{"formula": "Ti₂N (dititanium nitride)", "sg": "P4₂/mnm, No. 136", "case": "In_Ti", "xc": "PBEsol on r²SCAN geometries", "remark": "not checked against measurements", "heat of solution of indium (references: bulk In and bulk Ti) [eV]": 3.93}
{"formula": "RhSi (rhodium silicide)", "sg": "Pnma, No. 62", "case": "Geᵢ", "xc": "optB86b-vdW on r²SCAN geometries", "remark": "not checked against measurements; it pushes an atom of Si off its site", "solution energy of Ge relative to bulk Ge [eV]": 2.78}
{"formula": "Co (cobalt)", "sg": "P6₃/mmc, No. 194", "case": "Cᵢ, FM, most stable site, C with 6 Co neighbors, C chemical potential from CH₄/H₂", "xc": "r²SCAN on rescaled RPBE geometries", "remark": "the same calculation in RPBE missed its lab check on heats of solution; this functional tends to overestimate metals' moments", "energy of solution ΔE_sol (ZPE not included) [eV]": 2.50, "E_sol incl. RPBE ZPE [eV]": 1.95}
{"formula": "an extra Pt atom in amorphous Ta4N", "case": "relaxed from the largest voids, mean over sites", "xc": "PBEsol on r²SCAN geometries", "remark": "not checked against measurements; a learned potential made the glass", "solution energy referenced to bulk Pt [eV]": -1.69}
{"formula": "Ni₂Si (dinickel silicide)", "sg": "Pnma, No. 62", "case": "Heᵢ, most stable site, He next to 2 Ni, host Ni displaced off the lattice sites, He taken from He gas", "xc": "RPBE on rescaled r²SCAN geometries", "remark": "not checked against measurements", "energy of solution ΔE_sol (ZPE not included) [eV]": 4.59, "energy of solution corrected for zero-point vibrations using r2SCAN frequencies [eV]": 4.72}
{"formula": "NiSi₂ (nickel disilicide)", "sg": "Fm3̄m, No. 225", "case": "Cd_Ni", "xc": "r2SCAN meta-GGA", "remark": "not checked against measurements", "heat of solution of cadmium (references: bulk Cd and bulk Ni) [eV]": 5.41}
{"formula": "Ti₂AlC", "sg": "P6₃/mmc, No. 194", "case": "Zn_C", "xc": "optB86b-vdW on r²SCAN geometries", "remark": "not checked against measurements", "dissolution energy of Zn with bulk Zn and diamond as reference states [eV]": 5.49}
{"formula": "NbSi₂ (niobium disilicide)", "sg": "P6₂22, No. 180", "case": "Ir_Nb", "xc": "r2SCAN meta-GGA", "remark": "not checked against measurements", "heat of solution of iridium (references: bulk Ir and bulk Nb) [eV]": 1.31}